First-principles data

[DFT-r2SCAN] Pb4ZrTi3O12 (PZT 25/75) [I4mm, No. 107]: number of electrons in occupied 6s states per Pb atom = 1.8, occupied Pb 6s band centre relative to the VBM = -5.62 eV, number of electrons in occupied 6p states per Pb atom = 0.9, occupied Pb 6p band centre relative to the VBM = -3.43 eV, number of electrons in occupied 4d states per Zr atom = 1.8, occupied Zr 4d band centre relative to the VBM = -3.79 eV
[DFT-r2SCAN] Lu3Mg2CrS8 [R-3m, No. 166]: number of electrons in occupied 5d states per Lu atom = 1.9, number of electrons in occupied 4f states per Lu atom = 14, occupied Lu 4f band centre relative to the VBM = -3.53 eV, number of electrons in occupied 3d states per Cr atom = 4.6, occupied Cr 3d band centre relative to the VBM = -1.79 eV, number of electrons in occupied 3p states per S atom = 4.9